r2SCAN+rVV10 run on (0001)-oriented β-Si3N4 with 6.0 NH2 and 6.0 NH surface species per nm², band of the symmetric N-H stretch of weakly hydrogen-bonded NH2 bonded to Si (one mode per cell) at the reacting site after the step N-H* + Si(nPr)(OMe)3 → N-Si(nPr)(OMe)2* + MeOH, in-plane cell area of 1.5 nm² (remark: such values missed their lab check in r2SCAN+rVV10; the product may have lower forms; rough for a hydrogen-bonded group) finished: 0→1 transition wavenumber (Morse oscillator estimate) = 3325 cm-1
r2SCAN+rVV10 run on alpha-cristobalite SiO2 (101) surface carrying 4.9 × 10¹⁴ single silanols/cm², band of the O-H stretch of hydrogen-bonded OH bonded to Hf and Si (one mode per cell) at the reacting site before the step O-HfBr3* + H2S → O-HfBr2(SH)* + HBr (earlier: HfBr4 binds at O-H and loses Br as HBr), in-plane cell area of 1.6 nm² (remark: such values missed their lab check in r2SCAN+rVV10; rough for a hydrogen-bonded group) finished: 0→1 transition wavenumber (Morse oscillator estimate) = 3296 cm-1